MgO(100) clean surface, reaction WF6 → WF5* + F* (dissociative adsorption), 1.41 nm² slab cell
functional: r2SCAN+rVV10
transition-state interatomic distance of the W–O bond made in the reaction: 1.75 Å
transition-state interatomic distance of the F–Mg bond made in the reaction: 2.95 Å
transition-state interatomic distance of the W–F bond broken in the reaction: 2.02 Å
ν_i(TS), lower bound: 110 cm^-1

bare monoclinic HfO2(-111), reaction WCl5 → WCl4* + Cl* (dissociative adsorption), 1.31 nm² cell
functional: r2SCAN+rVV10
transition-state interatomic distance of the W–O bond made in the reaction: 1.78 Å
transition-state interatomic distance of the Cl–Hf bond made in the reaction: 2.45 Å
transition-state interatomic distance of the W–Cl bond broken in the reaction: 3.34 Å
ν_i(TS), lower bound: 66 cm^-1